Simulation summary

Task: estimate the DFT (r2SCAN) result for Ba1 Pd1 Si3 (I4mm, No. 107).
Answer: volume 19.9 A^3/atom

Q: What does r²SCAN+U give for CaThV2O8 (I-4m2)?
A: The density is 4.89 g/cm3 and the E<sub>compound</sub> − E<sub>competing</sub> phases is -63 meV/atom.

Q: What does the study of doping limits (r²SCAN+rVV10, against HSE06's band edges) give for Na4 S8 Sn3 (C2/c, No. 15)?
A: The n-type pinning energy below the CBM is 0.42 eV, the E<sub>pin</sub>(p-type) − E<sub>VBM</sub> is 0.75 eV and the larger of the n-type and p-type doping limits is 0.75 eV.

Q: What does hybrid DFT (HSE06) give for As1 Ni1 Ti1 (Pnma, No. 62)?
A: The calculated energy gap is 0.00 eV.